| Crystal | Space group | System | Theory | Remark | Result |
|---|---|---|---|---|---|
| β-gallium oxide | C2/m, No. 12 | hydrogen–nitrogen defect pair (H_i–N_O), lowest-energy structure taken separately for each charge | HSE06 hybrid DFT | the pair may not be bound; the supercell may bias an open shell's anisotropy; not checked against measurements | lowest principal value of the elastic dipole tensor for q = +3, EF = E_VBM (positive = expansive) -1.2 eV; middle eigenvalue of the elastic dipole tensor, charge state +3, EF at the valence band maximum (positive for lattice expansion) 13.6 eV; P1 in the +3 charge state for EF = Ev (elastic dipole principal values ordered P1 ≥ P2 ≥ P3, positive for dilatation of the crystal) 18.0 eV |
| 4H-silicon carbide | P6_3mc, No. 186 | vacancy–phosphorus defect pair (v_C–P_Si), lowest-energy structure taken separately for each charge | DD-r2SCAN | not checked against measurements | lowest principal value of the elastic dipole tensor for q = +1, EF = E_VBM (positive = expansive) -10.8 eV; middle eigenvalue of the elastic dipole tensor, charge state +1, EF at the valence band maximum (positive for lattice expansion) -10.8 eV; P1 in the +1 charge state for EF = Ev (elastic dipole principal values ordered P1 ≥ P2 ≥ P3, positive for dilatation of the crystal) 12.7 eV |
| diamond cubic Si | Fd-3m | interstitial N next to interstitial O, in its lowest form at each charge | HSE06 hybrid DFT | - | lowest principal value of the elastic dipole tensor for q = -1, EF = E_VBM (positive = expansive) -3.3 eV; middle eigenvalue of the elastic dipole tensor, charge state -1, EF at the valence band maximum (positive for lattice expansion) 4.2 eV; P1 in the -1 charge state for EF = Ev (elastic dipole principal values ordered P1 ≥ P2 ≥ P3, positive for dilatation of the crystal) 20.9 eV |
| theta-alumina | - | hydrogen–hydrogen defect pair (H_i–H_i), lowest-energy structure taken separately for each charge | r2SCAN meta-GGA | the pair may not be bound; not checked against measurements | lowest principal value of the elastic dipole tensor for q = -2, EF = E_VBM (positive = expansive) 4.8 eV; middle eigenvalue of the elastic dipole tensor, charge state -2, EF at the valence band maximum (positive for lattice expansion) 11.3 eV; P1 in the -2 charge state for EF = Ev (elastic dipole principal values ordered P1 ≥ P2 ≥ P3, positive for dilatation of the crystal) 26.1 eV |
| rutile GeO2 | P42/mnm | interstitial Na, in the lowest form on its migration path | r2SCAN meta-GGA | not checked against measurements | lowest principal value of the elastic dipole tensor for q = +1, EF = E_VBM (positive = expansive) 7.2 eV; middle eigenvalue of the elastic dipole tensor, charge state +1, EF at the valence band maximum (positive for lattice expansion) 17.5 eV; P1 in the +1 charge state for EF = Ev (elastic dipole principal values ordered P1 ≥ P2 ≥ P3, positive for dilatation of the crystal) 26.9 eV |
| B20 cobalt monosilicide | P2_13, No. 198 | tin substitutional on cobalt | DFT (PBEsol) | not checked against measurements | lowest principal elastic dipole moment (positive sign: defect expands the lattice) 21.0 eV; intermediate eigenvalue of the elastic dipole tensor (positive for lattice expansion) 21.0 eV; largest eigenvalue of the defect force-dipole tensor (positive when the defect expands the lattice) 26.1 eV |
| m-hafnium oxide | - | silver interstitial defect, most stable configuration on the diffusion path | HSE06 hybrid DFT | a rival form or path lies close; not checked against measurements | lowest principal value of the elastic dipole tensor for q = +1, EF = E_VBM (positive = expansive) 8.6 eV; middle eigenvalue of the elastic dipole tensor, charge state +1, EF at the valence band maximum (positive for lattice expansion) 15.8 eV; P1 in the +1 charge state for EF = Ev (elastic dipole principal values ordered P1 ≥ P2 ≥ P3, positive for dilatation of the crystal) 19.2 eV |
| wurtzite aluminum nitride | - | boron substitutional on aluminum, lowest-energy structure taken separately for each charge | HSE06 hybrid DFT | not checked against measurements | lowest principal value of the force dipole tensor at defect charge q = 0 (positive when it dilates the crystal) -14.1 eV; P2 (q = 0), elastic dipole tensor eigenvalue with P1 ≤ P2 ≤ P3 (positive for expansion) -14.1 eV; largest eigenvalue of the defect force-dipole tensor at charge 0 (positive when the defect expands the lattice) -12.7 eV |
| B1 magnesium oxide | - | vacancy–boron defect pair (v_Mg–B_Mg), lowest-energy structure taken separately for each charge | HSEsol | not checked against measurements | lowest principal value of the elastic dipole tensor for q = -1, EF = E_VBM (positive = expansive) -3.2 eV; middle eigenvalue of the elastic dipole tensor, charge state -1, EF at the valence band maximum (positive for lattice expansion) 0.3 eV; P1 in the -1 charge state for EF = Ev (elastic dipole principal values ordered P1 ≥ P2 ≥ P3, positive for dilatation of the crystal) 7.4 eV |
| cubic diamond (carbon) | - | hydrogen–boron defect pair (H_i–B_C), lowest-energy structure taken separately for each charge | HSE06 hybrid DFT | the pair may not be bound | lowest principal value of the elastic dipole tensor for q = -1, EF = E_VBM (positive = expansive) 9.1 eV; middle eigenvalue of the elastic dipole tensor, charge state -1, EF at the valence band maximum (positive for lattice expansion) 9.2 eV; P1 in the -1 charge state for EF = Ev (elastic dipole principal values ordered P1 ≥ P2 ≥ P3, positive for dilatation of the crystal) 40.0 eV |
| wurtzite GaN | P63mc | Zn on Ga's site, in its lowest form at each charge | DD-r2SCAN | not checked against measurements | lowest principal value of the force dipole tensor at defect charge q = 0 (positive when it dilates the crystal) 0.1 eV; P2 (q = 0), elastic dipole tensor eigenvalue with P1 ≤ P2 ≤ P3 (positive for expansion) 4.4 eV; largest eigenvalue of the defect force-dipole tensor at charge 0 (positive when the defect expands the lattice) 4.6 eV |
| hcp Co | P63/mmc | Ir on Co's site | RPBE | this method missed its lab check | lowest principal elastic dipole moment (positive sign: defect expands the lattice) 5.3 eV; intermediate eigenvalue of the elastic dipole tensor (positive for lattice expansion) 6.2 eV; largest eigenvalue of the defect force-dipole tensor (positive when the defect expands the lattice) 6.2 eV |
| sinoite (disilicon dinitride oxide) | - | tin substitutional on silicon, lowest-energy structure taken separately for each charge | DD-r2SCAN | not checked against measurements | lowest principal value of the force dipole tensor at defect charge q = 0 (positive when it dilates the crystal) 7.4 eV; P2 (q = 0), elastic dipole tensor eigenvalue with P1 ≤ P2 ≤ P3 (positive for expansion) 10.9 eV; largest eigenvalue of the defect force-dipole tensor at charge 0 (positive when the defect expands the lattice) 13.2 eV |
| bixbyite In2O3 | Ia-3 | Ni on In's site, in its lowest form at each charge | HSE06 hybrid DFT | the supercell may bias an open shell's anisotropy; not checked against measurements | lowest principal value of the elastic dipole tensor for q = -1, EF = E_VBM (positive = expansive) -5.3 eV; middle eigenvalue of the elastic dipole tensor, charge state -1, EF at the valence band maximum (positive for lattice expansion) -5.3 eV; P1 in the -1 charge state for EF = Ev (elastic dipole principal values ordered P1 ≥ P2 ≥ P3, positive for dilatation of the crystal) -4.7 eV |
| alpha-quartz SiO2 | P3221 | Pb on Si's site, in its lowest form at each charge | DD-r2SCAN | not checked against measurements | lowest principal value of the force dipole tensor at defect charge q = 0 (positive when it dilates the crystal) -0.5 eV; P2 (q = 0), elastic dipole tensor eigenvalue with P1 ≤ P2 ≤ P3 (positive for expansion) 3.3 eV; largest eigenvalue of the defect force-dipole tensor at charge 0 (positive when the defect expands the lattice) 7.5 eV |
| β-silicon nitride | - | antisite silicon on the nitrogen sublattice, lowest-energy structure taken separately for each charge | DD-r2SCAN | not checked against measurements | lowest principal value of the elastic dipole tensor for q = +1, EF = E_VBM (positive = expansive) 3.7 eV; middle eigenvalue of the elastic dipole tensor, charge state +1, EF at the valence band maximum (positive for lattice expansion) 35.5 eV; P1 in the +1 charge state for EF = Ev (elastic dipole principal values ordered P1 ≥ P2 ≥ P3, positive for dilatation of the crystal) 35.5 eV |
| hafnium silicate | I4_1/amd, No. 141 | hydrogen–boron defect pair (H_i–B_Si), lowest-energy structure taken separately for each charge | r2SCAN meta-GGA | not checked against measurements | lowest principal value of the force dipole tensor at defect charge q = 0 (positive when it dilates the crystal) -9.7 eV; P2 (q = 0), elastic dipole tensor eigenvalue with P1 ≤ P2 ≤ P3 (positive for expansion) -6.3 eV; largest eigenvalue of the defect force-dipole tensor at charge 0 (positive when the defect expands the lattice) 3.4 eV |
| zinc-blende SiGe | F-43m | vacancy of Ge next to interstitial F, an ordered alloy, in its lowest form at each charge | HSE06 hybrid DFT | the spin is unsure; not checked against measurements | lowest principal value of the elastic dipole tensor for q = -1, EF = E_VBM (positive = expansive) -5.2 eV; middle eigenvalue of the elastic dipole tensor, charge state -1, EF at the valence band maximum (positive for lattice expansion) -4.9 eV; P1 in the -1 charge state for EF = Ev (elastic dipole principal values ordered P1 ≥ P2 ≥ P3, positive for dilatation of the crystal) 6.1 eV |
| hexagonal lanthanum oxide | - | oxygen–hydrogen defect pair (O_i–H_i), lowest-energy structure taken separately for each charge | DD-r2SCAN | not checked against measurements | lowest principal value of the elastic dipole tensor for q = -1, EF = E_VBM (positive = expansive) 11.9 eV; middle eigenvalue of the elastic dipole tensor, charge state -1, EF at the valence band maximum (positive for lattice expansion) 16.1 eV; P1 in the -1 charge state for EF = Ev (elastic dipole principal values ordered P1 ≥ P2 ≥ P3, positive for dilatation of the crystal) 27.3 eV |
| InGaZnO4 | P2/m | interstitial S, with its cations ordered, in the lowest form on its migration path | DFT (PBEsol) | a rival form or path lies close; not checked against measurements | lowest principal value of the elastic dipole tensor for q = +2, EF = E_VBM (positive = expansive) 15.5 eV; middle eigenvalue of the elastic dipole tensor, charge state +2, EF at the valence band maximum (positive for lattice expansion) 21.8 eV; P1 in the +2 charge state for EF = Ev (elastic dipole principal values ordered P1 ≥ P2 ≥ P3, positive for dilatation of the crystal) 29.6 eV |
| hcp titanium | - | substitutional zirconium atom | r2SCAN meta-GGA | the same calculation in PBEsol missed its lab check | lowest principal elastic dipole moment (positive sign: defect expands the lattice) 4.3 eV; intermediate eigenvalue of the elastic dipole tensor (positive for lattice expansion) 4.6 eV; largest eigenvalue of the defect force-dipole tensor (positive when the defect expands the lattice) 4.6 eV |
| HfZrO4 | Pc | C on O's site next to Si on Hf's site, an ordered alloy, in its lowest form at each charge | HSE06 hybrid DFT | not checked against measurements | lowest principal value of the elastic dipole tensor for q = +2, EF = E_VBM (positive = expansive) -12.2 eV; middle eigenvalue of the elastic dipole tensor, charge state +2, EF at the valence band maximum (positive for lattice expansion) -0.3 eV; P1 in the +2 charge state for EF = Ev (elastic dipole principal values ordered P1 ≥ P2 ≥ P3, positive for dilatation of the crystal) 3.4 eV |
| cubic yttrium oxide | - | vacancy–silicon defect pair (v_Y–Si_Y), most stable configuration on the diffusion path | r2SCAN meta-GGA | a rival form or path lies close; not checked against measurements | lowest principal value of the elastic dipole tensor for q = -2, EF = E_VBM (positive = expansive) -12.7 eV; middle eigenvalue of the elastic dipole tensor, charge state -2, EF at the valence band maximum (positive for lattice expansion) 1.7 eV; P1 in the -2 charge state for EF = Ev (elastic dipole principal values ordered P1 ≥ P2 ≥ P3, positive for dilatation of the crystal) 15.3 eV |
| cubic gallium phosphide | - | hydrogen–vacancy defect pair (H_i–v_Ga), lowest-energy structure taken separately for each charge | DD-r2SCAN | not checked against measurements | lowest principal value of the force dipole tensor at defect charge q = 0 (positive when it dilates the crystal) -3.1 eV; P2 (q = 0), elastic dipole tensor eigenvalue with P1 ≤ P2 ≤ P3 (positive for expansion) -3.1 eV; largest eigenvalue of the defect force-dipole tensor at charge 0 (positive when the defect expands the lattice) 1.7 eV |
| ZB indium phosphide | - | hydrogen interstitial defect, most stable configuration on the diffusion path | DFT (PBEsol) | the same calculation in r2SCAN missed its lab check | lowest principal value of the elastic dipole tensor for q = +1, EF = E_VBM (positive = expansive) 5.0 eV; middle eigenvalue of the elastic dipole tensor, charge state +1, EF at the valence band maximum (positive for lattice expansion) 5.0 eV; P1 in the +1 charge state for EF = Ev (elastic dipole principal values ordered P1 ≥ P2 ≥ P3, positive for dilatation of the crystal) 7.7 eV |
| diamond-cubic Ge | Fd-3m | interstitial Ta, in the lowest form on its migration path | HSE06 hybrid DFT | the same calculation in r2SCAN missed its lab check | lowest principal value of the elastic dipole tensor for q = +1, EF = E_VBM (positive = expansive) 5.4 eV; middle eigenvalue of the elastic dipole tensor, charge state +1, EF at the valence band maximum (positive for lattice expansion) 6.9 eV; P1 in the +1 charge state for EF = Ev (elastic dipole principal values ordered P1 ≥ P2 ≥ P3, positive for dilatation of the crystal) 6.9 eV |